DFT results

## cubic Cu2LuMg in Fm-3m, #225
r²SCAN results
remark: without LO-TO splitting
top zone-centre optical mode: 243 cm⁻¹

## fluorite-type NiSi2
optB88-vdW results
remark: without LO-TO splitting
top zone-centre optical mode: 300 cm⁻¹

## monoclinic PbGeSi6 in Cm, #8
HSE results
remark: without LO-TO splitting
top zone-centre optical mode: 485 cm⁻¹

## tetragonal Al3Ru2Mg in P4/mmm, #123
MACE-MPA-0 (machine-learned potential) results
remark: without LO-TO splitting
top zone-centre optical mode: 368 cm⁻¹

## monoclinic TiZr2Se4S2 in C2/m, #12
r2SCAN+D3(BJ) results
remark: without LO-TO splitting
top zone-centre optical mode: 329 cm⁻¹

## trigonal Al2PAs in P3m1, #156, at 1 gigapascals
GGA-PBEsol results
remark: without LO-TO splitting
top zone-centre optical mode: 420 cm⁻¹

## rhombohedral NbTiC in R3m, #160
PET-OMAD-S (machine-learned potential) results
remark: without LO-TO splitting
top zone-centre optical mode: 672 cm⁻¹

## monoclinic In2TlCsBr4 in P2/m, #10
GGA-PBEsol results
remark: without LO-TO splitting
top zone-centre optical mode: 100 cm⁻¹

## Fe2Co in Fd-3m, on the lattice of Fe2Pd
PET-OMat-S (machine-learned potential) results
remark: without LO-TO splitting
top zone-centre optical mode: 390 cm⁻¹

## tetragonal GaInCa2P2 in P4mm, #99, at 3 gigapascals
HISS results
remark: without LO-TO splitting
top zone-centre optical mode: 412 cm⁻¹

## trigonal GaZn2Hf3 in P-3m1, #164
PET-OMat-S (machine-learned potential) results
remark: without LO-TO splitting
top zone-centre optical mode: 192 cm⁻¹

## Ba2CrSbO6 in Fm-3m
PET-OMat-S (machine-learned potential) results
remark: without LO-TO splitting
top zone-centre optical mode: 710 cm⁻¹

## tetragonal Li2MgSiTe4 in I-42m, #121
r²SCAN results
remark: without LO-TO splitting
top zone-centre optical mode: 382 cm⁻¹

## Mn3HgS3Te in Pmm2
GGA-PBEsol results
remark: not the ground state; without LO-TO splitting
top zone-centre optical mode: 306 cm⁻¹

## D019 Mn3Ge, (11-20) in-plane biaxial strain of +2.4%
PET-OMat-S (machine-learned potential) results
remark: without LO-TO splitting
top zone-centre optical mode: 282 cm⁻¹

## tetragonal CuTa in P4/nmm, #129
PET-OMat-S (machine-learned potential) results
remark: without LO-TO splitting
top zone-centre optical mode: 199 cm⁻¹

## Ba2YAgO4 in P4/mmm
vdW-DF3-opt1 results
remark: without LO-TO splitting
top zone-centre optical mode: 637 cm⁻¹

## rhombohedral Hg2Cd3SeTe4 in R3m, #160
GGA-PBEsol results
remark: without LO-TO splitting
top zone-centre optical mode: 163 cm⁻¹

## orthorhombic ZnAu2Ni in Pmmm, #47
GGA-PBEsol results
remark: without LO-TO splitting
top zone-centre optical mode: 209 cm⁻¹

## tetragonal BiGa2AgTe2 in I-4m2, #119
SevenNet-0 (machine-learned potential) results
remark: without LO-TO splitting
top zone-centre optical mode: 180 cm⁻¹

## cubic Zn2PdTi in F-43m, #216
PET-MAD-S 1.6 (machine-learned potential) results
remark: without LO-TO splitting
top zone-centre optical mode: 242 cm⁻¹

## hexagonal AlInO3 in P63/mmc, #194
GGA-PBEsol results
remark: without LO-TO splitting
top zone-centre optical mode: 760 cm⁻¹

## monoclinic AuKI2 in C2/m, #12
r²SCAN results
remark: without LO-TO splitting
top zone-centre optical mode: 196 cm⁻¹

## trigonal SnYCsCl6 in P312, #149
r²SCAN results
remark: without LO-TO splitting
top zone-centre optical mode: 253 cm⁻¹

## tetragonal BeK2GeTe4 in I-4, #82, +3% biaxial strain in (001), no Poisson relaxation
r²SCAN results
remark: without LO-TO splitting
top zone-centre optical mode: 399 cm⁻¹

## trigonal TiAgNaF6 in P312, #149
GGA-PBEsol results
remark: without LO-TO splitting
top zone-centre optical mode: 569 cm⁻¹

## orthorhombic PtK2P2 in Cmcm, #63
r²SCAN results
remark: without LO-TO splitting
top zone-centre optical mode: 505 cm⁻¹

## tetragonal Cu4W in I4/mmm, #139
MACE-MPA-0 (machine-learned potential) results
remark: without LO-TO splitting
top zone-centre optical mode: 218 cm⁻¹

## tetragonal Au2CuV in I-4m2, #119
r²SCAN results
remark: not the ground state; without LO-TO splitting
top zone-centre optical mode: 194 cm⁻¹

## rhombohedral Al4Ba3O9 in R-3m, #166
GGA-PBEsol results
remark: without LO-TO splitting
top zone-centre optical mode: 708 cm⁻¹

## monoclinic BiAl3InAs3 in Pm, #6
PET-MAD-S 1.6 (machine-learned potential) results
remark: without LO-TO splitting
top zone-centre optical mode: 354 cm⁻¹

## cubic ZnPd3 in Pm-3m, #221
PET-OMAD-S (machine-learned potential) results
remark: without LO-TO splitting
top zone-centre optical mode: 227 cm⁻¹